{"compound": "amorphous SiO2 with 4.1 OH per nm²", "system": "tetrakis(dimethylamido)hafnium adsorbed on a full inhibitor layer of pivalic acid (bound by tBuCOOH + OH* → C5H9O2* + H2O; 2.8 per nm²), less one molecule per cell,, 1.45 nm² cell, gas at 10 Pa", "method": "transition-state theory on rev-vdW-DF2//r2SCAN+rVV10", "remark": "not checked against measurements; one patch of a glass that a learned potential made; the slab has a lower form; with estimated vibrations", "log10 θ_mol,eq (fractional, non-reactive) at 250 °C": -7.9}